TiSiO4 (space group R3m) by SevenNet-0 (machine-learned potential) => maximum phonon frequency at Γ (simulation cell) 1156 1/cm, energy relative to the ordered F-43m structure 17.18 meV atom⁻¹
KTaO3 (space group R3m) by GGA-PBE => maximum phonon frequency at Γ (simulation cell) 886.0 1/cm
MnSe (space group I-4m2), +1% biaxial strain in the (110) plane by DFT-LDA => maximum phonon frequency at Γ (simulation cell) 251.9 1/cm, max. atomic spin moment ms 3.728 μB, strain energy per atom 0.460 meV atom⁻¹, average in-plane stress (σxx + σyy)/2 (tensile > 0) 0.348 GPa
rock-salt BaO (space group Fm-3m) by rev-vdW-DF2 => maximum phonon frequency at Γ (simulation cell) 181.3 1/cm
In2TeS (space group Ama2) by PET-OMat-S (machine-learned potential) => maximum phonon frequency at Γ (simulation cell) 284.2 1/cm, energy relative to the ordered Fmmm structure 0.154 meV atom⁻¹
TiSnSi2O8 (space group Pmmm) by rigid-ion Morse (force field) => maximum phonon frequency at Γ (simulation cell) 1004 1/cm, energy relative to the ordered Immm structure 26.61 meV atom⁻¹
TlGaSeTe (space group Amm2) by MACE-MPA-0 (machine-learned potential) => maximum phonon frequency at Γ (simulation cell) 232.6 1/cm, energy relative to the ordered Fmmm structure -1.100 meV atom⁻¹
rock salt ScN by GGA-PBEsol => maximum phonon frequency at Γ (simulation cell) 534.6 1/cm